an optimally tuned hybrid (PBE-based, with a spin-orbit correction) run on Al1 K1 Te2 (I-42d) finished: computed difference between the minimum direct gap and the fundamental gap with the optimally tuned hybrid functional = 0.00 eV
an optimally tuned hybrid (PBE-based, with a spin-orbit correction) run on Rb2Te (rubidium telluride) (R-3) finished: computed difference between the minimum direct gap and the fundamental gap with the optimally tuned hybrid functional = 0.00 eV
an optimally tuned hybrid (PBE-based) run on B2 H7 K1 (P212121) finished: computed difference between the minimum direct gap and the fundamental gap with the optimally tuned hybrid functional = 0.05 eV, tuned amount of Fock exchange in the short range = 51.4 %, spread of the Wannier function used for tuning = 1.81 Å²
an optimally tuned hybrid (PBE-based, with a spin-orbit correction) run on KLiMoO4 (lithium potassium molybdate) (P63) finished: computed difference between the minimum direct gap and the fundamental gap with the optimally tuned hybrid functional = 0.00 eV
an optimally tuned hybrid (PBE-based, with a spin-orbit correction) run on F3 Li1 Ra1 (Pm-3m) finished: computed difference between the minimum direct gap and the fundamental gap with the optimally tuned hybrid functional = 0.00 eV
an optimally tuned hybrid (PBE-based, with a spin-orbit correction) run on Ge1 O5 Pb3 (P1) finished: computed difference between the minimum direct gap and the fundamental gap with the optimally tuned hybrid functional = 0.27 eV
an optimally tuned hybrid (PBE-based, with a spin-orbit correction) run on As1 Ga4 P4 Tl1 (I-4) finished: computed difference between the minimum direct gap and the fundamental gap with the optimally tuned hybrid functional = 0.00 eV
an optimally tuned hybrid (PBE-based, with a spin-orbit correction) run on SrBi2O6 (P-31m) finished: computed difference between the minimum direct gap and the fundamental gap with the optimally tuned hybrid functional = 0.14 eV
an optimally tuned hybrid (PBE-based, with a spin-orbit correction) run on Lu1 S2 Tl1 (R-3m) finished: computed difference between the minimum direct gap and the fundamental gap with the optimally tuned hybrid functional = 1.54 eV
an optimally tuned hybrid (PBE-based, with a spin-orbit correction) run on CaHfO3 (calcium hafnate) (R3c) finished: computed difference between the minimum direct gap and the fundamental gap with the optimally tuned hybrid functional = 0.01 eV
an optimally tuned hybrid (PBE-based, with a spin-orbit correction) run on Au1 Li3 Na2 S3 (C2/m) finished: computed difference between the minimum direct gap and the fundamental gap with the optimally tuned hybrid functional = 0.30 eV
an optimally tuned hybrid (PBE-based, with a spin-orbit correction) run on RbLiCd3S4 (R3m) finished: computed difference between the minimum direct gap and the fundamental gap with the optimally tuned hybrid functional = 0.00 eV
an optimally tuned hybrid (PBE-based, with a spin-orbit correction) run on Ca1 Cs1 Sb1 (P4/nmm) finished: computed difference between the minimum direct gap and the fundamental gap with the optimally tuned hybrid functional = 0.12 eV
an optimally tuned hybrid (PBE-based, with a spin-orbit correction) run on ordered Mg0.25Zn0.75Se (Pmn21) finished: computed difference between the minimum direct gap and the fundamental gap with the optimally tuned hybrid functional = 0.00 eV
an optimally tuned hybrid (PBE-based, with a spin-orbit correction) run on Ag2HgS2 (C2/m) finished: computed difference between the minimum direct gap and the fundamental gap with the optimally tuned hybrid functional = 0.46 eV
an optimally tuned hybrid (PBE-based, with a spin-orbit correction) run on Al1 Li1 Po1 Te1 (I212121) finished: computed difference between the minimum direct gap and the fundamental gap with the optimally tuned hybrid functional = 0.00 eV
an optimally tuned hybrid (PBE-based, with a spin-orbit correction) run on Ge1 Hg2 Se4 (I-4) finished: computed difference between the minimum direct gap and the fundamental gap with the optimally tuned hybrid functional = 0.00 eV
an optimally tuned hybrid (PBE-based, with a spin-orbit correction) run on Al3 Cs2 F12 Li1 (R-3m) finished: computed difference between the minimum direct gap and the fundamental gap with the optimally tuned hybrid functional = 0.00 eV
an optimally tuned hybrid (PBE-based, with a spin-orbit correction) run on As7 Li1 Rb2 (R3) finished: computed difference between the minimum direct gap and the fundamental gap with the optimally tuned hybrid functional = 0.09 eV
an optimally tuned hybrid (PBE-based, with a spin-orbit correction) run on Au1 Cs2 S4 Ta1 (C2) finished: computed difference between the minimum direct gap and the fundamental gap with the optimally tuned hybrid functional = 0.24 eV
an optimally tuned hybrid (PBE-based, with a spin-orbit correction) run on F6 Hg1 Sr2 (Immm) finished: computed difference between the minimum direct gap and the fundamental gap with the optimally tuned hybrid functional = 0.03 eV
an optimally tuned hybrid (PBE-based, with a spin-orbit correction) run on Li4ZrS4 (C2/m) finished: computed difference between the minimum direct gap and the fundamental gap with the optimally tuned hybrid functional = 0.00 eV
an optimally tuned hybrid (PBE-based, with a spin-orbit correction) run on chalcopyrite magnesium silicon arsenide finished: computed difference between the minimum direct gap and the fundamental gap with the optimally tuned hybrid functional = 0.00 eV
an optimally tuned hybrid (PBE-based, with a spin-orbit correction) run on K2UO4 (potassium uranate) (I4/mmm) finished: computed difference between the minimum direct gap and the fundamental gap with the optimally tuned hybrid functional = 0.47 eV